DFT results

## L12 Ni3Fe (space group Pm-3m), (111) surface, 8.1 Å film
DFT (LDA) results
remark: doubtful: it includes the strain energy of another functional's geometry
surface energy γ: 2.9 J m-2

## RuRh(100) surface (space group C2, #5), film 12.6 angstroms in thickness
PET-OMAD-S (machine-learned potential) results
surface energy γ: 3.0 J m-2